(010)-oriented GeSiO4 surface (space group Cmmm, No. 65), 15.3 Å thick film by GGA-PBEsol -> mean distance to the nearest neighbour 1.809 Å, distance between the film's outermost nuclei 14.67 Å, shortest distance between two atoms 1.710 Å
InGa4P3As2 (space group Cm) by PET-OMAD-S (machine-learned potential) -> lowest optical phonon at the zone centre (negative if imaginary) 51.35 cm⁻¹
Ga3Al5P4Sb4 (space group R3m) by GGA-PBE -> lattice constant a 4.142 Å, lattice constant c 81.57 Å
ZnSn3O4 (space group Pmm2, No. 25), 2D slab, 1 monolayer by MACE-MPA-0+D3(BJ) (machine-learned potential) -> energy of formation -1.27 eV/atom
InGaSbAs (space group R3m), (11-20) surface, 6.6 Å film by PBE+D3(BJ) -> electron affinity 4.48 eV
NbGe2 (space group P3212), neutral Ge vacancy, 27-atom cell by WC -> density of states within about 0.4 eV of the Fermi level 0.384 states/eV per atom
Cu7NaO4 (space group C2/m, No. 12), neutral oxygen vacancy (4-fold site), simulation box of 24 atoms by GGA-PBEsol -> mean outward shift of the defect site's first shell of neighbours -0.301 Å, largest shift of a host atom 0.415 Å
Hf4S7Se (space group P3m1, No. 156), phosphorus substituting for sulfur (site 2 of 3), site fraction 1/21 by PBE+D3(BJ) -> substitution energy 2.72 eV